Calculated properties

MgIn<sub>2</sub>Ge (P4/mmm, no. 123); DFT-r2SCAN; L* (CIELAB colour): 92; colour parameter a*: 0.00; CIELAB yellow-blue coordinate b*: -1; CIE 1976 a,b chroma: 1
ScPt<sub>5</sub> (P-62m, no. 189); DFT-r2SCAN; ΔE<sub>f</sub>: -0.66 eV/atom